DFT results

H-modified Mo(110) (4.8 H nm⁻² added to the bare surface), recoil ejection of Mo from the surface, kick along the outward normal to the Mo atom, which has 10 Mo-Mo and 2 Mo-H bonds to the surface and lies 1.10 Å below the highest atom, 0.84 nm² cell at 0 K, one trajectory after a recoil of 8.122 eV; r2SCAN molecular dynamics; largest force drawing Mo back toward the surface 2.85 eV/Å; Mo height change z − z0 at the peak restoring force 0.71 Å; zenith angle of the direction of travel as the ejected Mo clears the surface 4 °; kinetic energy of Mo parallel to the surface at the moment of escape 0.00 eV; slab kinetic energy as the Mo atom clears the surface 0.28 eV; max atomic displacement (slab atoms, at the time of Mo escape) 0.32 Å